First-principles data

r²SCAN gives Cr₃O₇Sn (No. 11) a net magnetic moment of 0.67 μB/atom.